DFT results

r2SCAN+rVV10//rev-vdW-DF2 gives the reaction MoHF4* + H* → MoF4* + H2* on the Mo(110) surface (remark: the same calculation in rev-vdW-DF2 missed its lab check; only an estimate, as no saddle converged) a ΔE‡ from the separately adsorbed reactants of 1.81 eV.
optB88-vdW//rev-vdW-DF2 gives the reaction RuCp2* + H* → Ru(Cp)* + CpH* on Ru(0001) (remark: the same calculation in rev-vdW-DF2 missed its lab check; the path may rise further; only an estimate, as no saddle converged) a ΔE‡ from the separately adsorbed reactants of 0.80 eV.